At the r2SCAN on r2SCAN+rVV10 geometries level, an O atom (bonded to C; one of 4 alike) of intact adsorbed Cr(CO)6 on bare Si(100), with buckled dimers (p(2×2)) (coverage 0.85 per nm²) shows a Bader charge of O (ground state) of -1.14 e and a range of the initial-state O 1s shifts over the like atoms (highest less lowest) of 0.43 eV. At the ωB97M-V//ωB97X-D3(BJ) level, gaseous BCl2(OEt) (name: dichloro(ethoxy)borane) (remark: not checked against measurements; the ion is at best metastable) shows an anion vertical detachment energy of 1.43 eV. At the r2SCAN+rVV10//rev-vdW-DF2 level, the reaction CH3CH* → CH2CH* + H* on Al-terminated RuAl(100) (remark: the same calculation in rev-vdW-DF2 missed its lab check) shows an activation barrier from the adsorbed reactant of 0.93 eV. At the optB88-vdW//rev-vdW-DF2 level, the reaction Ru(tmm)(CO)3* → Ru(tmm)(CO)2* + CO* on Ru(0001) precovered with 3.1 tmm per nm² (1.59 nm² cell, tmm: trimethylenemethane) (remark: the same calculation in rev-vdW-DF2 missed its lab check on clean surfaces' barriers; getting through the layer probably has a higher barrier) shows an activation barrier from the adsorbed reactant of 1.31 eV and an energy of the transition state relative to the gas-phase reactant of 0.65 eV.